Simulation summary

PBE predicts that Ni₂GeSi (space group P2₁/m, #11) has a volume of 13.1 Å³ per atom.

r2SCAN gives Lu2Ge2O5 (space group P-3m1) (at 6 GPa) a hole mass (harmonic mean over directions) of 1.442 m_e.

HSE06@PBE gives Zn₂STe (space group P3m1, #156) (at 1.5 GPa) a calculated smallest direct gap of 1.036 eV.

r2SCAN predicts that Nb₂CN (space group Pm, #6) (-1% biaxial strain in the (100) plane) has a strain normal to the (100) plane of 0.764 %.

vdW-DF-C09 predicts that KLaHfFeO6 (space group F-43m) has a calculated band gap of 0.00 eV.

PBE+U predicts that cubic perovskite PbZrO₃ has a calculated band gap of 2.33 eV.

PET-MAD-S 1.6 (machine-learned potential) predicts that BeCd2HgTe4 (space group Pm) (+1.5% biaxial strain in the (010) plane) has a volume of 32.2 Å³ per atom.

PBEsol predicts that paraelectric LiNbO₃ has an energy of formation of -2.65 eV per atom. Experiment gives LiNbO3 (hexagonal, R3c) a formation enthalpy of -1365.2 kJ/mol (298 K).